LAK on r2SCAN geometries gives a Ga atom (bonded to 4 O; 2.33 Å from the defect) at interstitial H (charge -1; as a hydroxyl; nearest metals Ga at 2.3 Å, Ga at 2.4 Å, Ga at 2.6 Å, Ga at 3.0 Å and In at 3.3 Å) in amorphous In-Ga oxide (In:Ga = 1:2) (remark: such values missed their lab check; a learned potential made the glass; metals trap two of the electrons, and in HSE06 such forms are almost never as stable as charge +1) a ⁷¹Ga quadrupole coupling C_Q (eQV_zz/h) of -19.0 MHz.